AgNO3 (silver nitrate) (R-3c), +1.5% [0001]/[11-20] shear strain by r²SCAN+D4 → mean high-frequency relative permittivity 3.477, direction-averaged n(0) 1.865 [measured: unstrained AgNO3 (Pbca): refractive index 1.744 (293 K)]